Computed values

We ran PBEsol on HSE06 geometries on a lithium interstitial complexed with a substitutional platinum impurity in silicon (Si) (charge 0, spin 1/2, about C1 symmetry, nucleus: Si with 1 Pt at 2.35 Å, 3 Si at 2.35 to 2.39 Å and 1 Li at 2.66 Å, 2.35 Å from the atom with the most spin) (remark: the ground state is unsure; the isotropic part lacks core polarization) and found that its isotropic ²⁹Si hyperfine coupling a is -35.0 MHz and its axial ²⁹Si hyperfine coupling b (A∥ = a + 2b) is -10.9 MHz.